r²SCAN+rVV10//rev-vdW-DF2 gives the reaction Zr(CH₃)I₃* → ZrI₃* + CH₃* on Al-terminated D0₂₃-ZrAl₃(110) (remark: the same calculation in rev-vdW-DF2 missed its lab check) a forward activation barrier from the adsorbed reactant of 0.74 eV.
RPBE//rev-vdW-DF2 predicts that the reaction AlH(CH3)2* → AlH(CH3)* + CH3* on Al/Sc-terminated Al3Sc(111) precovered with 3.0 (Cp) per nm² (2.03 nm² cell) (remark: the surface itself rearranges; may include a further rebuilding of the surface) has a forward activation barrier from the adsorbed reactant of 0.98 eV, a reverse reaction barrier with respect to separately adsorbed products of 1.04 eV and a TS energy vs. gas-phase reactant of 0.68 eV.
RPBE//rev-vdW-DF2 gives adsorbed HCHO on Ru(0001) bearing 1.3 preadsorbed 2,4-dimethylpentadienyl (dmpd) groups per nm² (1.59 nm² cell, dmpd: 2,4-dimethylpentadienyl) (remark: the same calculation in rev-vdW-DF2 missed its lab check on clean surfaces; the clean surface's cell may differ in width) a change in adsorption energy relative to the clean surface (positive = weaker binding) of -0.02 eV.
r²SCAN-D4//ωB97X-D3(BJ) gives the gas-phase dissociative electron attachment e⁻ + BMe2(hfac) → BMe2 + hfac⁻ (hfac: hexafluoroacetylacetonato) (remark: not checked against measurements) a thermodynamic energy threshold E_thr at 0 K of 1.39 eV.
hybrid DFT (HSE06) gives an N dangling bond (backed by two Si) with added F near the interface of Si3N4 on the polar faces of Al0.25Ga0.75N (1.8 Å into the amorphous Si3N4 from interface 2, the N face, (000-1), of Al0.25Ga0.75N against Si3N4) (remark: one site in one model; a metastable level; a lower structure may be missing; a nearby site is lower; a lower state of another sort isn't counted; the carrier is trapped on other atoms nearby; this method missed its lab check) a (+1/0) charge transition level above the VBM of Al₀.₂₅Ga₀.₇₅N of 1.24 eV.
harmonic transition-state theory on rev-vdW-DF2 predicts that the dissociation of adsorbed CH₃CH(CH₃)OH into adsorbed CH₃CH(CH₂)OH and H on Cl-precovered Ir(111) (7.8 Cl atoms per nm²) (cell cross-section 1.03 nm^2) (remark: this method missed its lab check on clean surfaces' barriers; the layer rearranges into a higher form than its reference, and a lower one may exist; the search may have missed a lower arrangement of the layer; may be too fast, as any rise to the separated fragments isn't counted) has a log10 kf(200 °C) in s⁻¹ of 2.7, a log10 kf(300 °C) in s⁻¹ of 4.3, a log10 kf(400 °C) in s⁻¹ of 5.5 and a log10 of the reactive sticking coefficient at 300 °C, neglecting site blocking by the layer of -9.6.
PBEsol on rescaled r²SCAN geometries gives a free-standing 1.57 nm diameter [100] nanowire of TiSi2 in Fddd (with a the shortest axis and c the longest, 66 atoms per repeat, as Ti22Si44) (remark: not checked against measurements; partly reconstructed from the ideal cut) an E − E_bulk per atom at 0 K of 0.476 eV atom⁻¹ and an excess energy normalized by the nominal surface area at 0 K of 2.16 J m⁻².
DFT (LDA) predicts that Ga-doped polar orthorhombic Hf₀.₇₅Zr₀.₂₅O₂ (Pca2₁) with Ga on 6.25% of cation sites and charge-compensating vacancies on 1.56% of O sites (zero stress, single Hf₂₃Zr₇Ga₂O₆₃ SQS, homogeneous polarization switching via the tetragonal phase) (remark: not checked against measurements; the tetragonal structure is distorted) has an energy barrier to polarisation reversal, ΔEb of 51.2 meV per formula unit, a total energy change on polarization reversal with the dopant configuration frozen of 35.6 meV per formula unit and a half the switched polarization along c of 48.8 μC cm⁻².